formula	symmetry	experiment	functional	E_f [eV/atom]
sphalerite zinc telluride	-	formation enthalpy -120 kJ/mol (zincblende (B3), 298 K)	r²SCAN	-0.57
CuNaTe	P4/nmm	-	r²SCAN	-0.58
HgF (dimercury difluoride)	I4/mmm	formation enthalpy -485 kJ/mol for Hg2F2	rev-vdW-DF2	-1.24
Al₂LuLaO₆	Pmn2₁	-	r²SCAN	-3.57